Simulation summary

compound & symmetry & case & theory & remark & ΔE relative to the P3m1 ordered structure (17% unlike pairs) [meV per atom] \\
\hline
hexagonal ordered InSe$_{0.75}$S$_{0.25}$ & P$\bar{6}$m2 & - & PBE+D3 & doubtful: it includes the strain energy of another functional's geometry & 0.068 \\
Sc2GaN3 & P-6m2 & P3m1 order with 33% unlike pairs & r2SCAN meta-GGA & - & 1.583 \\
trigonal ordered Ga$_{0.5}$Al$_{0.5}$N & P3m1 & P3m1 atomic arrangement with 33% mixed pairs & PBEsol+D3 & doubtful: it includes the strain energy of another functional's geometry & 0.387 \\
NbW2C3 & P-6m2 & P3m1 order with 33% unlike pairs & rSCAN & doubtful: it includes the strain energy of another functional's geometry & -458.8 \\
trigonal ordered Mg$_{0.5}$Zn$_{0.5}$O & P3m1 & P3m1 atomic arrangement with 33% mixed pairs & PBEsol+D3 & - & -1.696 \\
CuPt-ordered In2PAs & R3m & - & r2SCAN+rVV10 & doubtful: it includes the strain energy of another functional's geometry & 0.313 \\
trigonal Ga$_{2}$AlSb$_{3}$ & P3m1 & P3m1 atomic arrangement with 33% mixed pairs & LAK & doubtful: it includes the strain energy of another functional's geometry & 0.330 \\
trigonal Ga$_{2}$AlN$_{3}$ & P3m1 & P3m1 atomic arrangement with 33% mixed pairs & DFT (PBEsol) & - & 1.265 \\
Ga3PAs2 & P63mc & - & revPBE & - & 0.235 \\
GaAl2N3 & P63mc & - & PW91 & - & -0.125 \\
CuPt-ordered In$_{0.5}$Al$_{0.5}$P & R3m & - & WC & doubtful: it includes the strain energy of another functional's geometry & -3.965 \\
trigonal Ga$_{2}$AlAs$_{3}$ & P3m1 & P3m1 atomic arrangement with 33% mixed pairs & r2SCAN+D3(BJ) & doubtful: it includes the strain energy of another functional's geometry & 0.794 \\
Mg2ZnO3 & P3m1 & P3m1 order with 33% unlike pairs & rigid-ion Morse (force field) & - & -0.165 \\